Calculated properties

* cadmium sulfide (P6_3mc), wurtzite phase, under uniaxial tensile stress in the [10-10] direction: DFT (r2SCAN) (remark: this method missed its lab check) ideal strength to Young's modulus ratio 0.195